First-principles data

Calculations on a Zn atom (bonded to 3 O; 2.54 Å from the defect) at interstitial H (charge -1; as a hydroxyl; nearest metals Zn at 2.4 Å, In at 2.5 Å, Zn at 2.5 Å, Zn at 2.9 Å and Ga at 3.1 Å) in low-density a-InGaZnO$_4$ model with ρ = 4.75 g·cm⁻³ with HSE06 on r2SCAN geometries (remark: such values missed their lab check; a learned potential made the glass; metals trap two of the electrons, and in HSE06 such forms are almost never as stable as charge +1) yield a nuclear quadrupole coupling constant C_Q of ⁶⁷Zn of -53.1 MHz.
Calculations on a Zn atom (bonded to 4 O; 3.90 Å from the defect) at an O vacancy holding one H (charge +1; as H on metal; the missing O was bonded to 2 Ga and 2 Zn; nearest metals Ga at 1.8 Å, Ga at 2.3 Å, Zn at 2.3 Å, Zn at 2.5 Å and Zn at 3.2 Å) in amorphous indium gallium zinc oxide with an atomic ratio of In:Ga:Zn = 1:3:6 with LAK on r2SCAN geometries (remark: such values missed their lab check; a learned potential made the glass) yield a nuclear quadrupole coupling constant C_Q of ⁶⁷Zn of -33.7 MHz.
Calculations on a Zn atom (bonded to 4 O; 2.11 Å from the defect) at an O vacancy (charge 0; the missing O was bonded to 2 In and 2 Zn; nearest metals In at 1.6 Å, Zn at 1.8 Å, Zn at 2.1 Å, In at 2.3 Å and Ga at 3.7 Å) in amorphous indium gallium zinc oxide with an atomic ratio of In:Ga:Zn = 5:1:6 with DFT (r2SCAN) (remark: such values missed their lab check; a learned potential made the glass) yield a nuclear quadrupole coupling constant C_Q of ⁶⁷Zn of -7.3 MHz and an asymmetry parameter η of the electric field gradient tensor of 0.68.
Calculations on a Zn atom (bonded to 4 O at 1.95 to 2.04 Å) in a-InZnO (In:Zn = 1:1) (defect-free, quenched sample 4) with r2SCAN with semicore states (remark: such values missed their lab check; a learned potential made the glass) yield a nuclear quadrupole coupling constant C_Q of ⁶⁷Zn of 29.0 MHz.
With DFT (r2SCAN), we obtain for a Zn atom (bonded to 5 O; 3.82 Å from the defect) at interstitial H (charge +1; as a hydroxyl; nearest metals Zn at 2.3 Å, Zn at 2.4 Å, Zn at 2.4 Å, Zn at 2.5 Å and Zn at 2.9 Å) in a-InZnO (In:Zn = 1:5) (remark: such values missed their lab check; a learned potential made the glass; includes a lasting rearrangement of the glass; the sign means little, as η is near 1) a nuclear quadrupole coupling constant C_Q of ⁶⁷Zn of 16.2 MHz and an asymmetry parameter η of the electric field gradient tensor of 0.95.
Calculations on a Zn atom (with a share of the trapped electrons; neighbours O at 1.88, 2.04 and 2.25 Å; nearest metal In at 2.86 Å; 1.59 Å from the defect) at an O vacancy (charge 0; the missing O was bonded to 2 In and 2 Zn; nearest metals Zn at 1.6 Å, In at 1.9 Å, In at 2.2 Å, Zn at 2.4 Å and In at 3.5 Å) in amorphous indium gallium zinc oxide with an atomic ratio of In:Ga:Zn = 2:1:1 with LAK on r2SCAN geometries (remark: such values missed their lab check; a learned potential made the glass; the sign means little, as η is near 1) yield a nuclear quadrupole coupling constant C_Q of ⁶⁷Zn of 25.0 MHz and an asymmetry parameter η of the electric field gradient tensor of 0.89.
With LAK on r2SCAN geometries, we obtain for a Zn atom (bonded to 5 O at 1.97 to 2.29 Å) in amorphous indium gallium zinc oxide with an atomic ratio of In:Ga:Zn = 1:1:2 (defect-free, quenched sample 6) (remark: such values missed their lab check; a learned potential made the glass) a nuclear quadrupole coupling constant C_Q of ⁶⁷Zn of 31.8 MHz.
Calculations on a Zn atom (bonded to 4 O; 3.54 Å from the defect) at interstitial H (charge -1; as H on metal; nearest metals Zn at 1.7 Å, Zn at 1.7 Å, Zn at 2.8 Å, Ga at 2.8 Å and Zn at 3.1 Å) in a-GaZnO (Ga:Zn = 1:2) with DFT (r2SCAN) (remark: such values missed their lab check; a learned potential made the glass; usually not the lowest form at this charge) yield a nuclear quadrupole coupling constant C_Q of ⁶⁷Zn of -19.7 MHz and an asymmetry parameter η of the electric field gradient tensor of 0.42.
With DFT (r2SCAN), we obtain for a Zn atom (bonded to 4 O; 2.45 Å from the defect) at interstitial H (charge +1; as a hydroxyl; nearest metals Zn at 2.4 Å, Zn at 2.5 Å, In at 2.8 Å, Ga at 3.0 Å and In at 3.1 Å) in amorphous In-Ga-Zn oxide (In:Ga:Zn = 2:1:2) (remark: such values missed their lab check; a learned potential made the glass) a nuclear quadrupole coupling constant C_Q of ⁶⁷Zn of 16.1 MHz and an asymmetry parameter η of the electric field gradient tensor of 0.82.
Calculations on a Zn atom (bonded to 4 O at 1.95 to 2.02 Å) in amorphous In-Ga-Zn oxide (In:Ga:Zn = 1:1:4) (defect-free, quenched sample 3) with LAK on r2SCAN geometries (remark: such values missed their lab check; a learned potential made the glass) yield a nuclear quadrupole coupling constant C_Q of ⁶⁷Zn of 16.8 MHz.
Calculations on a Zn atom (bonded to 4 O at 1.90 to 2.01 Å) (the lower in coupling of 2 such) in a-GaZnO (Ga:Zn = 1:5) (defect-free, quenched sample 2) with HSE06 on r2SCAN geometries (remark: such values missed their lab check; a learned potential made the glass) yield a nuclear quadrupole coupling constant C_Q of ⁶⁷Zn of -17.9 MHz.
With DFT (r2SCAN), we obtain for a Zn atom (bonded to 5 O at 1.91 to 2.31 Å) in amorphous In-Ga-Zn oxide (In:Ga:Zn = 3:1:2) (defect-free, quenched sample 1) (remark: such values missed their lab check; a learned potential made the glass; the sign means little, as η is near 1) a nuclear quadrupole coupling constant C_Q of ⁶⁷Zn of -15.2 MHz and an asymmetry parameter η of the electric field gradient tensor of 1.